DFT results

## BaBrCu$_{2}$P (space group I4mm), (001) biaxial strain, ε$_{∥}$ = +3%, ε$_{⊥}$ = 0
PBE+D4 results
calculated smallest direct gap: 1.019 eV